Simulation summary

When Be2IBr3 (Cm) is calculated with PBE+D3(BJ), the formation energy per atom is -1.08 eV atom⁻¹.

When substitutional Au on the Ag site (AuAg) in monoclinic AgAl3 (C2/m) (1 in 9) is calculated with DFT-PBEsol, the length of lattice vector a is 5.006 Å, the unit-cell edge length b is 2.901 Å, the c-axis lattice parameter is 9.128 Å, the average of the 12 shortest interatomic distances from the doping site is 2.841 Å and the relative change in volume per atom is 0.108 %.

When a (001)-oriented beta-iron monoboride surface (Pnma) (5.9 Å film) is calculated with DFT-PBEsol, the electronic density of states near the Fermi level (within about 0.2 eV) is 0.607 states/eV per atom, the near-EF spin polarization is -50.22 % and the maximum spin magnetic moment on a single atom is 1.940 μB.

When neutral antisite As on the Ga sublattice (AsGa) in trigonal ordered In0.5Ga0.5Sb0.5As0.5 (P3m1) (36-atom cell) is calculated with DFT-PBE, the mean outward relaxation of the nearest neighbours around the defect is 0.110 Å and the maximum host-atom displacement is 0.121 Å.

When Heusler LiPd2Ge (Fm-3m) is calculated with r2SCAN+rVV10, the electronic density of states near the Fermi level (within about 0.4 eV) is 0.442 states/eV per atom.

When substitutional Br on the Te site (BrTe) in hexagonal TaMoS2Te2 (P-6m2) (1 in 8) is calculated with PBE+D3(BJ), the length of lattice vector a is 3.313 Å, the c-axis lattice parameter is 13.17 Å, the average of the 3 shortest interatomic distances from the doping site is 2.626 Å and the relative change in volume per atom is 1.263 %.

When a (110)-oriented orthorhombic ScVGe4 surface (F222) (6.6 Å film) is calculated with DFT (LDA), the electronic density of states near the Fermi level (within about 0.2 eV) is 0.628 states/eV per atom.

We ran DFT-PBE on a (100)-oriented polar orthorhombic hafnia surface (Pca21) (5.3 Å film) and found that its EA is 3.11 eV. Experiment gives HfO2 (phase not stated) an electron affinity of 2.7 eV.

When monoclinic HfTi2VO8 (P2/m) is calculated with DFT-PBEsol, the net magnetic moment μ is 0.08 Bohr magnetons per atom.

We ran HSEsol on a (010)-oriented orthorhombic ordered AlP0.2As0.6Sb0.2 surface (Imm2) (6.1 Å film) (remark: doubtful: the cell's symmetry or starting geometry may have kept it from a lower structure) and found that its EA is 4.97 eV.

When a (11-20)-oriented trigonal Sn2GePb surface (P3m1) (6.9 Å film) is calculated with DFT (LDA), the electronic density of states near the Fermi level (within about 0.2 eV) is 0.337 states/eV per atom.

When a (100)-oriented orthorhombic ordered MoAs0.5P0.5 surface (Pmn21) (9.9 Å film) is calculated with DFT-PBE, the average distance from each atom to its closest neighbor is 2.435 Å, the geometric slab thickness excluding atomic radii is 8.604 Å and the minimum interatomic distance is 2.322 Å.

We ran PBE+D3 on the (11-20) surface of Al3PAs2 (P3m1) (4.0 Å film) and found that its EA is 3.74 eV.

When rhombohedral MoAsF (R3m) is calculated with PBE+D3(BJ), the K0 is 56 GPa.

When the (0001) surface of hcp Ni (P63/mmc) (18.1 Å film) is calculated with DFT-PBEsol, the net magnetic moment μ is 0.62 Bohr magnetons per atom.

When a free-standing 2D crystal of monoclinic Nb2W3S5Se5 (Cm) (1 layer) is calculated with PET-MAD-S 1.6 (machine-learned potential) (remark: doubtful: it includes the strain energy of another functional's geometry), the formation energy per atom is -0.90 eV atom⁻¹.

When a (101)-oriented L10 NiFe surface (12.3 Å film) is calculated with DFT (r2SCAN), the electronic density of states near the Fermi level (within about 0.2 eV) is 0.721 states/eV per atom, the near-EF spin polarization is -59.63 % and the maximum spin magnetic moment on a single atom is 3.120 μB.

We ran HSE06@PBE on Ba3AlAs3 (Cmce) and found that its calculated maximum bandgap in the neighbourhood of the Fermi energy is 1.276 eV and its calculated electronic gap between occupied and empty levels is 1.276 eV.

We ran r2SCAN+D3(BJ) on a (11-20)-oriented rhombohedral Ga2GeTe surface (R3m) (8.3 Å film) and found that its ionization energy is 4.86 eV.

We ran DFT-PBEsol on a neutral K vacancy in KNi2Se2 (I4/mmm) (25-atom cell) (remark: doubtful: the average over energy may be far from the value at the Fermi level itself, and can even change the other way) and found that its electronic density of states near the Fermi level (within about 0.4 eV) is 1.111 states/eV per atom.

When the (001) surface of α-cristobalite GeO2 (P41212) (9.1 Å film) is calculated with HSE06@PBE, the EA is 5.66 eV.

When a (0001)-oriented rhombohedral InGaO3 surface (R-3) (18.8 Å film) is calculated with PBE+D3, the calculated E_gap is 1.70 eV. Measurements on bulk InGaO3 (β-Ga2O3 type, C2/m) find a band gap of 3.3 eV (approximate).

When monoclinic Al4Ga2PAs2Sb3 (Pm) is calculated with DFT (LDA), the atomic volume is 24.7 Å³/atom.

We ran revPBE on HfSnO4 (Cmmm) and found that its calculated maximum bandgap in the neighbourhood of the Fermi energy is 2.495 eV and its calculated electronic gap between occupied and empty levels is 2.495 eV.